Task: estimate the DFT (PBEsol) result for the bismuth cobalt aluminum oxide Bi2CoAlO6 [R3, no. 146].
Answer: hole effective mass mh* harmonically averaged over directions 1.796 m₀